First-principles data

amorphous InGaZnO$_{4}$, O atom (bonded to 1 In, 2 Ga and 1 Zn; 2.60 Å from the defect) at an O vacancy holding one H (charge +1; as H on metal; the missing O was bonded to 1 In, 1 Ga and 1 Zn; nearest metals Zn at 2.0 Å, Ga at 2.0 Å, In at 2.5 Å, Ga at 2.7 Å and Ga at 3.1 Å) | HSE06 on r2SCAN geometries (remark: such values missed their lab check; a learned potential made the glass) | quadrupole coupling C_Q of ¹⁷O: 3.40 MHz